Computed values

According to r2SCAN meta-GGA, Ti2VC3 [Immm, No. 71] has a real part of the relative permittivity at 633 nm of 14 and an ε_2 at 633 nm of 18.